Calculated properties

- NbPd5Cu2 (space group I4/mmm): DFT-r2SCAN hyperbolic window width 0.00 eV, mean interband ε″ (800–2500 nm) 42
- Cu-Au-Ga compound Cu5Au2Ga (space group I4/mmm, No. 139): DFT-r2SCAN hyperbolic window width 0.00 eV, mean interband ε″ (800–2500 nm) 27
- La-Pt-In-Ga compound La2Pt3InGa4 (space group P-4m2, No. 115): DFT-r2SCAN hyperbolic window width 0.00 eV, mean interband ε″ (800–2500 nm) 31
- hafnium nickel germanide (Hf2Ni9Ge) (space group P4/mmm, No. 123): DFT-r2SCAN hyperbolic window width 0.00 eV, mean interband ε″ (800–2500 nm) 38
- Mg-Ti-Pt compound Mg2TiPt9 (space group P4/mmm, No. 123): DFT-r2SCAN hyperbolic window width 0.00 eV, mean interband ε″ (800–2500 nm) 35
- Sr-Pd-In compound Sr2Pd3In (space group R-3m, No. 166): DFT-r2SCAN hyperbolic window width 0.00 eV, mean interband ε″ (800–2500 nm) 36
- copper palladium selenide (CuPdSe4) (space group C2/m, No. 12): DFT-r2SCAN hyperbolic window width 0.00 eV, mean interband ε″ (800–2500 nm) 56
- La-In-Ga compound La3InGa2 (space group P4/mmm, No. 123): DFT-r2SCAN hyperbolic window width 0.00 eV, mean interband ε″ (800–2500 nm) 42